At the rev-vdW-DF2 level, the surface dissociation step AlI₃* + * → AlI₂* + I* on Al/Co-terminated CoAl(110) (remark: this method puts whole depositions too far uphill; an adsorbate has partly split; a bond is so stretched that an adsorbate may be little more than its pieces) shows a reaction energy (each species adsorbed separately) of -0.50 eV.

At the r2SCAN+rVV10 level, an adsorbed iridium cluster of 5 atoms on single-layer MoTe₂ (energetically preferred 3D or upright adsorption geometry) shows a shortest Ir-Ir distance within the cluster of 2.40 Å, a shortest distance to a surface Te atom of 2.47 Å, a net Bader charge on the cluster of -1.06 e, a net Hirshfeld spin moment on the cluster of 0.7 μB and an adhesion energy against the free cluster frozen in this shape (positive if bound) of 7.20 eV.

According to CCSD(T) with measured sublimation enthalpies, the reaction Ir(acac)(CO)2(g) + 3 (CH3)2NNH2(g) → Ir(s) + 3 CH3NCH2(g) + 3 HCN(g) + 4 CO(g) + 13/2 H2(g) (acac: acetylacetonate) has a reaction enthalpy at 298 K of 6.39 eV.

At the scalar-relativistic PBE0 level, the isolated neutral As–Bi diatomic system (most stable electronic state found, E = 0 for the dissociated atoms) (remark: not checked against measurements) shows an interaction energy (0.35 Å apart) of 9420.2 eV, an interaction energy (0.4 Å apart) of 6514.7 eV, an interaction energy (0.45 Å apart) of 4604.2 eV, an interaction energy (0.5 Å apart) of 3284.4 eV, an interaction energy (0.6 Å apart) of 1762.6 eV and an interaction energy (0.7 Å apart) of 1022.6 eV.

At the ωB97X-D3(BJ) level, the TS for the gas-phase reaction of Si(OCH₃)₃(CH₂CH₂CH₃) with cyclo[OSiH₂OSiH₂OSiH₂] to give Si(OCH₃)₂(CH₂CH₂CH₃)(OSiH₂OSiH₂OSiH₂OCH₃) (singlet path, step 1 of 2; second reactant: a molecular model of a siloxane ring of three Si; surface modeled: silica) shows a Si-O distance (shorter bond that the reaction breaks) of 1.76 Å, a Si-O Mayer bond order (shorter bond that the reaction breaks) of 0.75, a Si-O distance (longer bond that the reaction breaks) of 1.77 Å, a Si-O Mayer bond order (longer bond that the reaction breaks) of 0.79, a Si-O distance (shorter bond that the reaction forms) of 1.79 Å and a Si-O Mayer bond order (shorter bond that the reaction forms) of 0.73.

According to r2SCAN on r2SCAN+rVV10 geometries, an O atom (in O2; bonded to O, and to C of the surface) of reacted O2 (turned into CH3O2 (with CH3 from the slab, on Si)) on amorphous SiO2 with 4.1 Si-CH3 per nm² (coverage 0.69 per nm²) (remark: one small patch, and a learned potential made the glass; other products may be lower; less sure, as electrons probably drifted into a level that the hole pulls down) has a Bader charge of O (with the core hole, counting its charge) of -0.33 e and an adsorbate's gain of Bader electrons with the core hole (which overstates the charge transfer) of 0.42.

At the r2SCAN+rVV10 level, an N atom (bonded to 2 C and Ti, and to Zn of the surface) of intact adsorbed Ti(NMe2)4 on bare amorphous InGaZnO4 (coverage 0.86 per nm²) (remark: one small patch, and a learned potential made the glass; at best metastable, as a reacted form is lower) shows a shortest bond length N-C of 1.47 Å, a longest bond length N-C of 1.48 Å, a bond length N-Ti of 2.11 Å, a bond length N-Zn (to the surface) of 2.03 Å and a height above the adsorbate-free surface's top heavy atom of 0.5 Å.

At the harmonic transition-state theory on r2SCAN+rVV10//rev-vdW-DF2 level, the surface dissociation step HCN* + * → CN* + H* on Hf/N-terminated HfN(100) (remark: the same calculation in rev-vdW-DF2 missed its lab check on barriers; the program warned about an electronic state) shows a log10 of the forward rate constant in s⁻¹ (200 °C) of 5.6, a log10 of the forward rate constant in s⁻¹ (300 °C) of 7.0, a log10 of the forward rate constant in s⁻¹ (400 °C) of 7.9 and a log10 of the backward rate constant in s⁻¹ (300 °C, per site at unit coverages) of 0.7.

At the r2SCAN with HSE06 band edges level, Ta on Ge's site in GeSi3 (P-4m2) (an ordered alloy) (remark: this method missed its lab check on levels) shows a zero phonon line (hole capture at charge -1) of 0.65 eV, a relaxation energy (hole capture at charge -1) of 0.04 eV and an emission width at 300 K (hole capture at charge -1) of 0.11 eV.

At the hybrid DFT (HSE06) level, the point defect B_Ga in zinc blende GaAs (F4̄3m) (charge-neutral) shows an on-site force constant of B (in any direction) of 10.3 eV/Å².

According to DFT (r2SCAN), the (0001) intrinsic stacking fault with ...ABABCBCB... stacking in Ru (P6₃/mmc) (3% out-of-plane tensile strain, with work against the resulting constant stress counted in the energy) (remark: not checked against measurements) has a fault energy of 282 mJ/m².

At the RPBE//rev-vdW-DF2 level, NiCl adsorbed on Ni/Si-terminated NiSi(010) (axes b < a < c) (remark: the same calculation in rev-vdW-DF2 missed its lab check) shows a formation energy (against Ni(s), HCl(g) and H2(g)) of -1.26 eV.

At the r2SCAN with HSE06 band edges level, the point defect Zr_Sr in tausonite (SrTiO₃) (remark: a further charge may be stable) shows a highest stable charge of 2 e and a lowest stable charge of 0.00 e.

According to scalar-relativistic Hartree-Fock, an isolated pair of neutral Rb and Os atoms (lowest electronic state found, relative to the separate atoms) (remark: not checked against measurements) has an interaction energy (0.8 Å apart) of 601.3 eV, an interaction energy (0.9 Å apart) of 372.9 eV and an interaction energy (1 Å apart) of 235.3 eV.

At the RPBE on r2SCAN geometries level, the point defect Co_Si in TiSi₂ (Fddd) shows a magnetic moment of Co of 1.13 μB.

At the ωB97X-D3(BJ) level, the transition state of the gas-phase silylation AlH(CH3)2 + SiH4 → Al(SiH3)(CH3)2 + H2 (singlet path) shows a magnitude of the imaginary frequency of 1210 cm-1, a Al-H distance (additional bond between the two reactants) of 1.69 Å, a Al-H Mayer bond order (additional bond between the two reactants) of 0.30 and a total Hirshfeld charge on the first reactant's atoms of 0.02 e.